Computed values

1. amorphous GeO2, one HF molecule: transition-state theory on PBE0-D3(BJ) on r2SCAN+rVV10 geometries (remark: not checked against measurements; a learned potential made the glass; uncertain by an order of magnitude or more; a real film may be far more permeable; in some cells a lower path may be missing, or the gas reacts beyond the saddle, or one of the path's saddles is unconfirmed, so the barrier may be too low) base-10 logarithm of the dilute-gas permeability P in mol/(m s Pa) at 200 °C, median across 5 cells -14.9, base-10 logarithm of the dilute-gas permeability P in mol/(m s Pa) at 400 °C, median across 5 cells -14.8
2. pristine Al(111), ordered monolayer of the amine C4H11N (R-NH2 → RNH2*, R = butyl), 3.63 molecules per nm², 1 per cell: rev-vdW-DF2 (remark: this kind of calculation missed its lab check; such changes were mostly too negative; a thicker slab binds a little more weakly) coating-induced work function change -2.38 eV